1. orthorhombic FeAl3Si2(001) on a tetragonal SrHBr(001) substrate: r²SCAN+rVV10 with HSE06 band edges (remark: this method failed a lab check: a barrier's change between two metals on one substrate) electron barrier 1.56 eV, hole barrier 3.22 eV
2. P63/mmc Lu(0001) on Fm-3m MgO(100): r²SCAN+rVV10 with HSE06 band edges (remark: this method failed a lab check: a barrier's change between two metals on one substrate) electron barrier 1.70 eV, hole barrier 5.00 eV
3. tetragonal NbAs(001) on a cubic ZnS(100) substrate: r²SCAN+rVV10 with HSE06 band edges (remark: this method failed a lab check: a barrier's change between two metals on one substrate) electron barrier 1.93 eV, hole barrier 1.47 eV
4. hexagonal BaAg5(0001) on a cubic CaSe(100) substrate: r²SCAN+rVV10 with HSE06 band edges (remark: this method failed a lab check: a barrier's change between two metals on one substrate) electron barrier 0.730 eV, hole barrier 2.12 eV
5. C49-TiSi2 on BeTe(001): r²SCAN with HSE06 band edges (remark: this method failed a lab check: a barrier's change between two contacts on one III–V crystal; this method failed a lab check: a barrier's change between two nitrides or other such compounds on Si or Ge) electron barrier 1.53 eV, hole barrier 0.882 eV
6. body-centered tetragonal In(101) on a hexagonal WSe2(0001) substrate: r²SCAN+rVV10 with HSE06 band edges (remark: this method failed a lab check: a barrier's change between two metals on one substrate) electron barrier 0.294 eV, hole barrier 1.12 eV
7. 1L SnS2/Tl(10-10) interface: r²SCAN+rVV10 with HSE06 band edges (remark: this method failed a lab check: a barrier's change between two contacts, against spectra) electron barrier 0.170 eV, hole barrier 2.29 eV
8. Pm-3m YPt3(100) on Fm-3m NaBr(100): r²SCAN+rVV10 with HSE06 band edges (remark: this method failed a lab check: a barrier's change between two metals on one substrate) electron barrier 1.62 eV, hole barrier 3.72 eV
9. hexagonal NbSi2(0001) on a cubic Ge(111) substrate: r²SCAN+rVV10 with HSE06 band edges (remark: this method failed a lab check: a barrier's change between two metals on one substrate) electron barrier 0.640 eV, hole barrier 0.0306 eV
10. Fm-3m Co2MnSn(100) on Fm-3m NaBr(100): r²SCAN+rVV10 with HSE06 band edges (remark: this method failed a lab check: a barrier's change between two metals on one substrate) electron barrier 1.44 eV, hole barrier 3.90 eV
11. orthorhombic Mo2C(101) on a tetragonal MgF2(100) substrate: r²SCAN+rVV10 with HSE06 band edges (remark: this method failed a lab check: a barrier's change between two metals on one substrate) electron barrier 2.41 eV, hole barrier 7.22 eV
12. HfC on BAs(110): r²SCAN with HSE06 band edges (remark: this method failed a lab check: a barrier's change between two contacts on one III–V crystal; this method failed a lab check: a barrier's change between two nitrides or other such compounds on Si or Ge) electron barrier 1.43 eV, hole barrier 0.329 eV
13. Fm-3m PrH2(111) on Fm-3m CaO(100): r²SCAN+rVV10 with HSE06 band edges (remark: this method failed a lab check: a barrier's change between two metals on one substrate; 4f levels left out) electron barrier 1.68 eV, hole barrier 3.63 eV
14. bcc Nb(100) on a rhombohedral InF3(11-20) substrate: r²SCAN+rVV10 with HSE06 band edges (remark: this method failed a lab check: a barrier's change between two metals on one substrate) electron barrier 0.163 eV, hole barrier 6.27 eV
15. cubic Sc3InN(111) on a hexagonal AlN(0001)B substrate, lattice match 2: r²SCAN+rVV10 with HSE06 band edges (remark: this method failed a lab check: a barrier's change between two metals on one substrate) electron barrier 1.29 eV, hole barrier 4.36 eV
16. body-centered tetragonal In(101) on a tetragonal GeO2(100) substrate, lattice match 2: r²SCAN+rVV10 with HSE06 band edges (remark: this method failed a lab check: a barrier's change between two metals on one substrate) electron barrier -0.324 eV, hole barrier 4.07 eV
17. cubic Ir(111) on a rhombohedral B6P(10-11) substrate, lattice match 2: r²SCAN+rVV10 with HSE06 band edges (remark: this method failed a lab check: a barrier's change between two metals on one substrate) electron barrier 1.74 eV, hole barrier 1.46 eV
18. Ir(001)/ZrSiO4(100) stack: r²SCAN+rVV10 with HSE06 band edges electron barrier 2.47 eV
19. Y3Ge5 on a BeTe(110) substrate: r²SCAN with HSE06 band edges (remark: this method failed a lab check: a barrier's change between two contacts on one III–V crystal; this method failed a lab check: a barrier's change between two nitrides or other such compounds on Si or Ge) electron barrier 1.57 eV, hole barrier 0.835 eV
20. cubic SrPd2(110) on an orthorhombic CaZrO3(100) substrate: r²SCAN+rVV10 with HSE06 band edges (remark: this method failed a lab check: a barrier's change between two metals on one substrate) electron barrier 1.24 eV, hole barrier 4.40 eV
21. 1L antimonene/NiTe2 interface: r²SCAN+rVV10 with HSE06 band edges (remark: this method failed a lab check: a barrier's change between two contacts, against spectra) electron barrier 0.834 eV, hole barrier 0.635 eV
22. cubic ScSe(100) on a rock-salt KF(100) substrate, lattice match 2: r²SCAN+rVV10 with HSE06 band edges (remark: this method failed a lab check: a barrier's change between two metals on one substrate) electron barrier 0.974 eV, hole barrier 7.43 eV
23. hexagonal PtSn(10-10) on a cubic BaZrO3(100) substrate: r²SCAN+rVV10 with HSE06 band edges (remark: this method failed a lab check: a barrier's change between two metals on one substrate) electron barrier 1.38 eV, hole barrier 3.30 eV
24. Fm-3m Co(100) on Fm-3m SrPo(100): r²SCAN+rVV10 with HSE06 band edges (remark: this method failed a lab check: a barrier's change between two metals on one substrate) electron barrier 0.492 eV, hole barrier 1.00 eV
25. Fm-3m TaC(100) on Fm-3m SrSe(100), fit 2: r²SCAN+rVV10 with HSE06 band edges (remark: this method failed a lab check: a barrier's change between two metals on one substrate) electron barrier 0.920 eV, hole barrier 2.02 eV
26. Ti(0001)/LiYF4(112) stack: r²SCAN+rVV10 with HSE06 band edges electron barrier 3.13 eV
27. 1L MoTe2/Y(0001) interface: r²SCAN+rVV10 with HSE06 band edges (remark: this method failed a lab check: a barrier's change between two contacts, against spectra) electron barrier 0.703 eV, hole barrier 0.673 eV
28. β-Mo2N(101) on a hexagonal GaN(11-20) substrate: r²SCAN+rVV10 with HSE06 band edges (remark: this method failed a lab check: a barrier's change between two metals on one substrate) electron barrier 1.03 eV, hole barrier 2.17 eV
29. monoclinic Ir4Si5(001) on a cubic SrO(100) substrate: r²SCAN+rVV10 with HSE06 band edges (remark: this method failed a lab check: a barrier's change between two metals on one substrate) electron barrier 0.435 eV, hole barrier 4.34 eV
30. P42/mnm IrO2(101) on P42/mnm ZnSb2O6(101), fit 2: r²SCAN+rVV10 with HSE06 band edges (remark: this method failed a lab check: a barrier's change between two metals on one substrate) electron barrier -0.0253 eV, hole barrier 2.84 eV
31. hexagonal Ti(10-11) on an antifluorite Be2C(111) substrate: r²SCAN+rVV10 with HSE06 band edges (remark: this method failed a lab check: a barrier's change between two metals on one substrate) electron barrier 1.16 eV, hole barrier 0.752 eV
32. cubic TbHg(100) on a cubic BaO(100) substrate: r²SCAN+rVV10 with HSE06 band edges (remark: this method failed a lab check: a barrier's change between two metals on one substrate; 4f levels left out) electron barrier -0.0163 eV, hole barrier 3.24 eV